DFT results

| formula | space group | theory | E_VBM − E_VBM(opposite spin) [eV] | energy separation between the spin-up and spin-down conduction band minima [eV] |
|---|---|---|---|---|
| monoclinic Fr2NpS3 | No. 15 | r2SCAN+rVV10 | 1.03 | 1.05 |